DFT results

crystal, symmetry, case, method, remark, result
CdGeO2, P4/nmm, with the lattice vectors of CdSnO2, rev-vdW-DF2, doubtful, hole mass (harmonic mean over directions) 1.172 m_e
MgZnO2, P4/mmm, -1.5% biaxial strain in the (001) plane, PET-OMat-S+D3(BJ) (machine-learned potential), -, volume 9.5 Å³ per atom
Fe2Pt3, R-3m, spins ferromagnetic, rev-vdW-DF2, doubtful, formation energy -0.04 eV per atom
double perovskite Cs2CuBiCl6, Fm-3m, at 4 GPa, SevenNet-l3i5 (machine-learned potential), without LO-TO splitting, highest zone-center phonon 300 cm⁻¹